r²SCAN predicts that a Zn atom (bonded to 4 O; 3.10 Å from the defect) at interstitial H (charge -1; as H on metal; nearest metals Ga at 1.6 Å, In at 2.9 Å, Zn at 2.9 Å, In at 3.1 Å and Zn at 3.1 Å) in underdense amorphous InGaZnO4 of density 4.75 g/cm³ (remark: such values missed their lab check; a learned potential made the glass; the structure isn't a minimum in HSE06; usually not the lowest form at this charge; includes a lasting rearrangement of the glass) has a ⁶⁷Zn quadrupole coupling constant (C_Q) of 18.0 MHz and a ηQ of 0.66.